Simulation summary

When Au (gold) in Fm-3m (in tension along [100], other stresses relaxed) is calculated with r2SCAN (remark: past the first instability in r2SCAN), the d(Au–Au) (most elongated Au–Au bond, tensile strain ε = 7.5%) is 2.987 Å.